DFT results

Calculations on the platinum–tellurium complex (Pt_Si–Te_Si) in Si-I (defect charge of 0) with r2SCAN meta-GGA (remark: such values missed their lab check; the ground state's spin is unsure; one k-point can split like atoms by about 0.3 eV; the frozen core may make Si's shifts 10 to 20% too large) yield an initial-state contribution to the Si 2p XPS binding-energy shift from the pristine crystal, averaged over 2 atoms 2.9 Å from the defect centre of -0.05 eV, a Si 2p EB(defective) − EB(pristine) in the initial-state picture for an atom 3.0 Å from the defect centre of -0.73 eV, an initial-state contribution to the Si 2p XPS binding-energy shift from the pristine crystal, averaged over 2 atoms 3.2 Å from the defect centre of 0.64 eV, a Si 2p EB(defective) − EB(pristine) in the initial-state picture for an atom 3.3 Å from the defect centre of 0.55 eV, an initial-state contribution to the Si 2p XPS binding-energy shift from the pristine crystal, averaged over 2 atoms 3.9 Å from the defect centre of 0.10 eV and a silicon 2p initial-state chemical shift in binding energy, referenced to the perfect lattice and averaged over the 2 atoms in the lower-valued of 2 distinct sets lying 4.0 Å from the centre of the defect of -0.15 eV.